MACE-MPA-0 (machine-learned potential) predicts that Zr4C2PSe [#187] (on the lattice of Ti4C2PSe) has a Voigt–Reuss–Hill shear modulus of 145.9 GPa, a Hill Young's modulus E_H of 391.2 GPa, a c11 of 544.3 GPa, a c12 of 320.7 GPa, a c13 of 351.6 GPa and a c33 of 534.9 GPa.

MACE-MPA-0 (machine-learned potential) gives CoAl2Ge2 [#12] a Voigt–Reuss–Hill shear modulus of 33.75 GPa, a Hill Young's modulus E_H of 91.14 GPa, a Poisson's ratio (Hill) of 0.350, an isotropic aggregate V_P of 5.169 km s⁻¹, a S-wave velocity of the polycrystalline material of 2.481 km s⁻¹ and a Θ_D (elastic) of 332.1 K.

MACE-MPA-0 (machine-learned potential) gives Mg3Au4Ga [#123] a Voigt–Reuss–Hill shear modulus of 13.89 GPa, a Hill Young's modulus E_H of 39.28 GPa, a c11 of 85.73 GPa, a c12 of 69.59 GPa, a c13 of 70.62 GPa and a c33 of 88.83 GPa.

MACE-MPA-0 (machine-learned potential) predicts that IrCo2NiGa4 [R-3m] has a Voigt–Reuss–Hill shear modulus of 47.14 GPa, a Hill Young's modulus E_H of 130.2 GPa, a c11 of 264.3 GPa, a c12 of 143.5 GPa, a c13 of 129.8 GPa and a c33 of 299.5 GPa.

r2SCAN meta-GGA predicts that LaCdPS [#166] (on the lattice of LaZnPS) has a Voigt–Reuss–Hill shear modulus of 31.59 GPa, a Hill Young's modulus E_H of 84.38 GPa, a c11 of 132.8 GPa, a c12 of 78.50 GPa and a c13 of 61.52 GPa.

PET-OMat-S (machine-learned potential) predicts that CoCu6 [#148] has a Voigt–Reuss–Hill shear modulus of 56.77 GPa, a Hill Young's modulus E_H of 151.2 GPa, a c11 of 245.1 GPa, a c12 of 111.6 GPa, a c13 of 93.40 GPa and a c33 of 261.8 GPa.

PET-OMat-S (machine-learned potential) gives TiNi2Zn [#123] a Voigt–Reuss–Hill shear modulus of 41.91 GPa, a Hill Young's modulus E_H of 115.0 GPa, a c11 of 171.8 GPa, a c12 of 147.4 GPa, a c13 of 135.7 GPa and a c33 of 167.7 GPa.

PET-OMat-S+D3(BJ) (machine-learned potential) gives Sc2SSeTe [#6] a Voigt–Reuss–Hill shear modulus of 22.31 GPa, a Hill Young's modulus E_H of 55.41 GPa, a Poisson's ratio (Hill) of 0.242, an isotropic aggregate V_P of 3.781 km s⁻¹, a S-wave velocity of the polycrystalline material of 2.206 km s⁻¹ and a Θ_D (elastic) of 253.2 K.

DFT (PBEsol) gives Tl2S [P-3m1] (remark: doubtful: it relaxed to a cell whose proportions differ from the given one's by over 8%) a Voigt–Reuss–Hill shear modulus of 9.51 GPa, a Hill Young's modulus E_H of 24.63 GPa, a c11 of 39.27 GPa, a c12 of 9.84 GPa, a c13 of 16.74 GPa and a c33 of 20.67 GPa.

SevenNet-0 (machine-learned potential) predicts that Hf3CoNi2Si3 [#156] has a Voigt–Reuss–Hill shear modulus of 34.17 GPa, a Hill Young's modulus E_H of 95.42 GPa, a c11 of 188.2 GPa, a c12 of 138.4 GPa, a c13 of 136.3 GPa and a c33 of 183.3 GPa.

PET-OMAD-S (machine-learned potential) gives Pb3S2Se [#15] a Voigt–Reuss–Hill shear modulus of 24.33 GPa, a Hill Young's modulus E_H of 63.04 GPa, a Poisson's ratio (Hill) of 0.296, an isotropic aggregate V_P of 3.248 km s⁻¹, a S-wave velocity of the polycrystalline material of 1.749 km s⁻¹ and a Θ_D (elastic) of 194.7 K.

PET-OMAD-S (machine-learned potential) gives CaSnSb2 [I-42d] (remark: doubtful: the cell is unstable against strain in DFT) a Voigt–Reuss–Hill shear modulus of 14.51 GPa, a Hill Young's modulus E_H of 38.29 GPa, a c11 of 90.06 GPa, a c12 of 53.48 GPa, a c13 of 2.27 GPa and a c33 of 53.48 GPa.

PET-OMat-S (machine-learned potential) gives Ni7Ag [#225] a Voigt–Reuss–Hill shear modulus of 80.24 GPa, a Hill Young's modulus E_H of 210.2 GPa, a c11 of 247.7 GPa, a c12 of 152.3 GPa, a c44 of 113.7 GPa and a Poisson's ratio (Hill) of 0.310.

MACE-MPA-0 (machine-learned potential) predicts that FeRhAg [#129] (remark: not the ground state) has a Voigt–Reuss–Hill shear modulus of 49.40 GPa, a Hill Young's modulus E_H of 131.4 GPa, a c11 of 218.2 GPa, a c12 of 55.82 GPa, a c13 of 111.4 GPa and a c33 of 163.0 GPa.

SOGGA predicts that InGa3P3Sb [#156] has a Voigt–Reuss–Hill shear modulus of 35.02 GPa, a Hill Young's modulus E_H of 89.81 GPa, a c11 of 115.8 GPa, a c12 of 51.41 GPa, a c13 of 33.91 GPa and a c33 of 149.4 GPa.

SevenNet-0 (machine-learned potential) gives CdCu7S5Se3 [#156] a Voigt–Reuss–Hill shear modulus of 13.87 GPa, a Hill Young's modulus E_H of 39.11 GPa, a c11 of 90.57 GPa, a c12 of 64.31 GPa, a c13 of 58.78 GPa and a c33 of 103.9 GPa.

MACE-MPA-0 (machine-learned potential) gives MgSc2Ru [#123] a Voigt–Reuss–Hill shear modulus of 36.72 GPa, a Hill Young's modulus E_H of 93.13 GPa, a c11 of 161.2 GPa, a c12 of 49.07 GPa, a c13 of 53.63 GPa and a c33 of 57.18 GPa.

PET-OMat-S (machine-learned potential) gives Sr3MnO [Pm-3m] a Voigt–Reuss–Hill shear modulus of 17.07 GPa, a Hill Young's modulus E_H of 43.19 GPa, a c11 of 41.52 GPa, a c12 of 25.30 GPa, a c44 of 27.94 GPa and a Poisson's ratio (Hill) of 0.266.

MACE-MPA-0 (machine-learned potential) gives Cd7ZnSeTe7 [#160] a Voigt–Reuss–Hill shear modulus of 12.59 GPa, a Hill Young's modulus E_H of 33.73 GPa, a c11 of 55.42 GPa, a c12 of 26.09 GPa, a c13 of 22.16 GPa and a c33 of 63.14 GPa.

PET-OMat-S (machine-learned potential) predicts that Sc2Cu11AuIn2 [#139] has a Voigt–Reuss–Hill shear modulus of 33.72 GPa, a Hill Young's modulus E_H of 91.71 GPa, a c11 of 152.4 GPa, a c12 of 82.15 GPa, a c13 of 97.58 GPa and a c33 of 124.7 GPa.

PET-OMat-S (machine-learned potential) predicts that Ag2NiSn [#156] has a Voigt–Reuss–Hill shear modulus of 14.35 GPa, a Hill Young's modulus E_H of 40.61 GPa, a c11 of 87.23 GPa, a c12 of 68.48 GPa, a c13 of 74.50 GPa and a c33 of 130.2 GPa.

MACE-MPA-0 (machine-learned potential) predicts that CuMn2Se4 [C2/m] has a Voigt–Reuss–Hill shear modulus of 13.15 GPa, a Hill Young's modulus E_H of 36.18 GPa, a Poisson's ratio (Hill) of 0.376, an isotropic aggregate V_P of 3.350 km s⁻¹, a S-wave velocity of the polycrystalline material of 1.494 km s⁻¹ and a Θ_D (elastic) of 185.8 K.

MACE-MPA-0 (machine-learned potential) gives SnGe2O4 [#26] a Voigt–Reuss–Hill shear modulus of 25.75 GPa, a Hill Young's modulus E_H of 68.03 GPa, a Poisson's ratio (Hill) of 0.321, an isotropic aggregate V_P of 4.253 km s⁻¹, a S-wave velocity of the polycrystalline material of 2.184 km s⁻¹ and a Θ_D (elastic) of 299.2 K.

MACE-MPA-0 (machine-learned potential) predicts that Ti9Hg3CN2 [#164] has a Voigt–Reuss–Hill shear modulus of 67.05 GPa, a Hill Young's modulus E_H of 169.9 GPa, a c11 of 212.5 GPa, a c12 of 77.05 GPa, a c13 of 74.73 GPa and a c33 of 217.1 GPa.